Calculations on Si2ZrO6 (space group #71) with DFT (PBEsol) yield a CBM effective mass of 0.50 m₀. Calculations on trigonal Mg3As2 with DFT (PBEsol) (remark: doubtful) yield a CBM effective mass of 0.32 m₀. Calculations on a two-dimensional structure of ordered In0.5Ga0.5S (+1% uniaxial strain along a shortest lattice vector) with DFT (PBE) yield a CBM effective mass of 0.24 m₀. Calculations on Bi2WO6 (space group #64) (+2% uniaxial strain along [001]) with DFT (PBEsol) yield a CBM effective mass of 0.31 m₀. With DFT (PBE), we obtain for Au2BiSbSe4 (space group #9) a CBM effective mass of 0.36 m₀. Calculations on Li2TaNbO6 (space group R3) (-2.25% biaxial strain in the (11-20) plane) with DFT (PBEsol) yield a CBM effective mass of 0.98 m₀. Calculations on ordered Ba0.5Ca0.5SnO3 (space group #123) with DFT (PBEsol) yield a CBM effective mass of 0.19 m₀. With LAK, we obtain for GeCP2H5I3 (space group #38) (on the lattice of SnCP2H5I3) a CBM effective mass of 0.41 m₀. Calculations on SrAl2TiO6 (space group #155) with DFT (PBEsol) (remark: doubtful) yield a CBM effective mass of 1.56 m₀. With DFT (PBE), we obtain for Ba2TiSnO6 (space group #99) (-0.5% biaxial strain in the (001) plane) a CBM effective mass of 0.53 m₀. Calculations on In2Al5PAs6 (space group #8) (+5.4% shear strain between [100] and [010]) with DFT (PBE) yield a CBM effective mass of 0.08 m₀. With WC, we obtain for ordered Ga0.5Al1.5O3 (space group #8) a CBM effective mass of 0.34 m₀. Calculations on ordered AlP0.5As0.5 (space group #160) with DFT (PBE) yield a CBM effective mass of 0.33 m₀. With DFT-LDA, we obtain for a two-dimensional structure of ordered HfTe0.5Se0.5S (+1% biaxial strain in its plane) a CBM effective mass of 0.41 m₀. Calculations on ordered W0.75Mo0.25O3 (space group #25) (+2.4% uniaxial strain along [010]) with DFT (PBE) (remark: doubtful) yield a CBM effective mass of 0.24 m₀. With DFT-LDA, we obtain for SnO (space group #36) (remark: doubtful: it relaxed to a cell whose proportions differ from the given one's by over 8%) a CBM effective mass of 0.23 m₀.